P21/c monoclinic phase of Hf0.5Zr0.5O2 with La dopants on 6.25% of cation sites and Ta co-dopants on 6.25%, -2% biaxial strain relative to the polar phase's (001) plane, lowest-energy orientation for this phase, one Hf14Zr14La2Ta2O64 SQS cell by GGA-PBEsol (remark: not checked against measurements) -> calculated band gap (counting any defect levels) 3.52 eV
centrosymmetric orthorhombic (Pbcn) HfO2 with Ti dopants on 6.25% of the metal sites, -2% biaxial strain relative to the polar phase's (001) plane, lowest-energy orientation for this phase, one Hf30Ti2O64 SQS cell by GGA-PBEsol (remark: not checked against measurements) -> calculated band gap (counting any defect levels) 3.62 eV
antipolar orthorhombic (Pbca) ZrO2 with Gd on 6.25% of the cation sites and compensating vacancies on 1.56% of the O sites, clamped to the polar phase's (001) plane at +1% biaxial strain, in its own lowest orientation, one quasi-random Zr30Gd2O63 cell by r2SCAN+rVV10 (remark: not checked against measurements; 4f levels left out) -> calculated band gap (counting any defect levels) 3.86 eV
wurtzite GaN with Be on 2.08% of the cation sites and O on 2.08% of the anion sites, zero external stress, single Ga47BeN47O SQS cell, lowest-lying free (unconstrained) switching path found, 48-f.u. cell by HSE06 on r2SCAN+rVV10 geometries -> calculated band gap (at the transition state) 3.12 eV
wurtzite ZnO with 33.3% Mg on the cation sublattice, (0001)-oriented film at +2% biaxial strain, single Zn32Mg16O48 special quasirandom structure, lowest unconstrained polarization-switching path found for 48 formula units by HSE06 on r2SCAN+rVV10 geometries -> calculated band gap (at the transition state) 3.36 eV
wurtzite GaN with 8.33% La on the cation sublattice, (0001)-oriented film at +1% biaxial strain, single Ga44La4N48 special quasirandom structure, lowest unconstrained polarization-switching path found for 48 formula units by HSE06 on r2SCAN+rVV10 geometries -> calculated band gap (at the transition state) 2.65 eV
polar orthorhombic (Pca21) HfO2 with La on 3.12% of the cation sites and F on 1.56% of the anion sites, stress-free, one quasi-random Hf31LaO63F cell by HSE06 on r2SCAN+rVV10 geometries (remark: not checked against measurements) -> calculated band gap (counting any defect levels) 6.02 eV
wurtzite GaN with 25% Y on the cation sublattice, fully relaxed, single Ga36Y12N48 SQS by HSE06 on r2SCAN+rVV10 geometries (remark: this method missed its lab check) -> calculated band gap (counting any defect levels) 3.09 eV
rock-salt GaN co-doped with 25 at.% Zn and 25 at.% Zr (cation basis), fully relaxed, single Ga24Zn12Zr12N48 SQS by r2SCAN+rVV10 (remark: the same calculation in HSE06 missed its lab check) -> calculated band gap (counting any defect levels) 1.85 eV
monoclinic (P21/c) HfO2 with La on 6.25% of the cation sites and Ta on 6.25% of the cation sites, clamped to the polar phase's (001) plane at +2% biaxial strain, in its own lowest orientation, one quasi-random Hf28La2Ta2O64 cell by r²SCAN (remark: not checked against measurements) -> calculated band gap (counting any defect levels) 4.11 eV
ZrO2 (polar orthorhombic, No. 29) doped with Ga and Ta on 12.5% and 12.5% of the cation sites respectively, fully relaxed, single Zr24Ga4Ta4O64 SQS by HSE06 on r2SCAN+rVV10 geometries (remark: not checked against measurements) -> calculated band gap (counting any defect levels) 5.16 eV
ZrO2 (polar orthorhombic, No. 29) doped with Y and W on 12.5% and 6.25% of the cation sites respectively, fully relaxed, single Zr26Y4W2O64 SQS by HSE06 (remark: not checked against measurements) -> calculated band gap (counting any defect levels) 4.01 eV
rutile TiO2 with 2 Ti replaced by Ga and 1 oxygen vacancy in a supercell of 8 formula units, (001) film, biaxial strain ε = +2%, minimum-energy configuration among those sampled, P1 by HSE06 on r2SCAN+rVV10 geometries (remark: not checked against measurements) -> calculated band gap 3.72 eV
stack of α-In2Se3-type In2S3 (fourfold side up), α-In2Se3-type In2S3 (fourfold side down) and α-In2Se3-type In2S3 (fourfold side down) (bottom to top) in AcBbA BcCaB CaAbC stacking, anion positions in capital letters, lowest atomic plane first by r2SCAN+rVV10 (remark: not checked against measurements; rough, as the gap is nearly or fully closed) -> calculated band gap 0.04 eV
Al,Y-codoped polar orthorhombic (Pca2_1) HfO2 with Al on 6.25% and Y on 6.25% of the cation sites and compensating vacancies on 3.12% of the O sites, zero external stress, single Hf28Al2Y2O62 SQS cell, lowest-lying free (unconstrained) switching path found, 32-f.u. cell by HSE06 on r2SCAN+rVV10 geometries (remark: the polar phase is strongly distorted) -> calculated band gap (at the transition state) 5.33 eV
tetragonal (P42/nmc) HfO2 with Sc on 6.25% of the cation sites and compensating vacancies on 1.56% of the O sites, clamped to the polar phase's (111) plane at +1% biaxial strain, in its own lowest orientation, one quasi-random Hf30Sc2O63 cell by HSE06 on r2SCAN+rVV10 geometries (remark: not checked against measurements; the tetragonal cell is distorted, and is tetragonal only on average) -> calculated band gap (counting any defect levels) 6.06 eV
monoclinic (P21/c) ZrO2, stress-free by GGA-PBEsol -> calculated band gap 3.59 eV
polar orthorhombic (Pca21) Hf0.5Zr0.5O2 with Ba on 3.12% of the cation sites and compensating vacancies on 1.56% of the O sites, (111) film at -3% biaxial strain, one quasi-random Zr16Hf15BaO63 cell by r²SCAN (remark: not checked against measurements) -> calculated band gap (counting any defect levels) 4.34 eV
h-BN-like Al0.67Sc0.33N with 16.7% B substitution on the cation sublattice, layers constrained to be planar, in-plane lattice fixed to that of wurtzite (0001) at +1% biaxial strain, one Al24Sc16B8N48 special quasirandom structure by GGA-PBEsol (remark: the same calculation in HSE06 missed its lab check) -> calculated band gap (counting any defect levels) 1.50 eV
layered hexagonal (held flat) Al0.67Sc0.33N with Ca on 8.33% of the cation sites and O on 8.33% of the anion sites, stress-free, one quasi-random Al28Sc16Ca4N44O4 cell by HSE06 on r2SCAN+rVV10 geometries (remark: this method missed its lab check) -> calculated band gap (counting any defect levels) 2.70 eV
wurtzite AlN with Be on 6.25% of the cation sites and compensating vacancies on 2.08% of the N sites, zero external stress, single Al45Be3N47 SQS cell, lowest-lying free (unconstrained) switching path found, 48-f.u. cell by HSE06 on r2SCAN+rVV10 geometries -> calculated band gap (at the transition state) 2.79 eV
monolayer of SnS2 stacked on an identically oriented HfS2 monolayer in the AbC AbC arrangement, atomic planes listed from the bottom, A/B/C for anions, layers strained to share one in-plane unit cell by rev-vdW-DF2 (remark: not checked against measurements) -> calculated band gap 1.13 eV
rocksalt-structured GaN with substitutional Y at a cation fraction of 41.7%, fully relaxed, single Ga28Y20N48 SQS by HSE06 on r2SCAN+rVV10 geometries (remark: this method missed its lab check) -> calculated band gap (counting any defect levels) 2.53 eV
ZB AlN containing 16.7% boron and 16.7% yttrium (cation basis), fully relaxed, single Al32B8Y8N48 SQS by LDA (remark: the same calculation in HSE06 missed its lab check) -> calculated band gap (counting any defect levels) 1.84 eV